GaBe₂CuSe₄ [I-42m] by r²SCAN → rms deviation of selenium atoms from their equilibrium positions along one axis at 0 K 4.0 pm, rms deviation of selenium atoms from their equilibrium positions along one axis at 300 K 8.2 pm